| Compound | System | Method | Remark | Result |
|---|---|---|---|---|
| amorphous ternary oxide containing indium and gallium in a mole ratio of 3 to 1 | 54 In atoms, defect-free, quenched sample 7 | r²SCAN with semicore states | such values missed their lab check, which had only other elements; a learned potential made the glass | average magnitude of the ¹¹⁵In quadrupole coupling constant C_Q over all In atoms 233 MHz; ⟨abs(C_Q)⟩ of ¹¹⁵In over the 3 sites with 4 In–O bonds each 296 MHz; ⟨abs(C_Q)⟩ of ¹¹⁵In over the 16 sites with 5 In–O bonds each 235 MHz; ⟨abs(C_Q)⟩ of ¹¹⁵In over the 32 sites with 6 In–O bonds each 231 MHz; ⟨abs(C_Q)⟩ of ¹¹⁵In over the 3 sites with 7 In–O bonds each 194 MHz |
| CO2 on fluorinated bixbyite Y2O3(111) (3.1 bridging F/nm²) | coverage 0.52 per nm², intact | RPBE-D3//r²SCAN+rVV10 | not checked against measurements | binding energy to the surface (negative if bound) -0.55 eV |